formula & space group & case & method & remark & result & experimental value \\
\hline
Cr4Fe(010) & C2/m, #12 & 8.0 Å film & DFT-PBEsol & - & magnetic moment 0.37 Bohr magnetons per atom & - \\
AlC2SbZr4 & P-6m2, #187 & neutral C vacancy defect (VC), 32-atom cell, from the pure elements & DFT-r2SCAN & - & formation energy E_f 3.20 eV & - \\
Co4MoRh2W & Amm2, #38 & - & DFT-r2SCAN & - & electronic density of states near the Fermi level (within about 0.4 eV) 0.636 states/eV per atom; spin polarization near the Fermi level -4.11 %; highest spin moment of any atom 1.266 μ_B & - \\
SrLaAsS & R3m & (11-20) surface, 6.5 Å film & SCAN & doubtful: it includes the strain energy of another functional's geometry & surface energy per unit area 1.09 J/m² & - \\
Co2Cu2Ni3 & P-1 & - & DFT-r2SCAN & - & electronic density of states near the Fermi level (within about 0.4 eV) 0.882 states/eV per atom; spin polarization near the Fermi level -68.08 %; highest spin moment of any atom 1.998 μ_B & - \\
tetragonal perovskite SRO & I4/mcm, #140 & - & DFT-HSE06 & - & highest spin moment of any atom 1.453 μ_B & SrRuO3 (perovskite, Pnma): ordered moment 1.4 μB (for Ru, neutron diffraction) \\
Hf5O6Zr & P-6, #174 & - & SCAN+rVV10 & - & calculated energy band gap 0.00 eV & - \\
Si10TiW4 & I4/mmm, #139 & - & rVV10+SOC & - & heat of formation -0.21 eV/atom & - \\
Br6GeMn2 & C2/m, #12 & - & DFT-HSE06 & - & calculated energy band gap 3.60 eV & - \\
NbW7 & R-3m, #166 & neutral antisite Nb on the W sublattice (NbW) (site 2 of 3), 32-atom cell & DFT-HSE06 & - & electronic density of states near the Fermi level (within about 0.4 eV) 0.316 states/eV per atom & - \\
AlCoMn2 & P4mm, #99 & - & PBEsol+DMFT & - & largest long-lived d-shell local moment in the paramagnetic state 3.389 μ_B; maximum instantaneous local moment of a d shell 3.586 μ_B & - \\
CrLi2NaO4(100) & I-42m, #121 & 10.0 Å film & DFT-r2SCAN & - & highest spin moment of any atom 0.867 μ_B & - \\
GaSb3Sr3 & P21/c, #14 & Zn on the Ga site (ZnGa) (site 1 of 2), 1 in 8 & DFT-HSE06 & - & calculated widest gap in the density of states around E_F 0.757 eV; calculated gap between the highest occupied and lowest unoccupied levels 0.000 eV & - \\
In3Ir2TiZr2 & Amm2, #38 & Nb on the Zr site (NbZr), 1 in 6 & vdW-DF3-opt2 & doubtful: it includes the strain energy of another functional's geometry & substitution energy 1.16 eV & - \\
Al6CoFe2Ru3 & Amm2, #38 & - & MS-PBEl & - & electronic density of states near the Fermi level (within about 0.4 eV) 0.385 states/eV per atom; spin polarization near the Fermi level -38.60 %; highest spin moment of any atom 1.948 μ_B & - \\
BCo2ScSi(100) & I4mm, #107 & 3.6 Å film & GAM & - & electronic density of states near the Fermi level (within about 0.2 eV) 0.592 states/eV per atom & - \\